First-principles data

At the HSE06 level, BaCuGe₂ (barium copper germanide) [R3̄m, no. 166] shows an average band velocity magnitude at E_F of 7.182 10⁵ m/s.
According to LDA (VWN), TiBiSe₂ (titanium bismuth selenide) [P6̄m2, no. 187] has an average band velocity magnitude at E_F of 3.591 10⁵ m/s, a DOS spin polarization near E_F of 0.29 % and a largest atomic spin magnetic moment of 0.163 μB.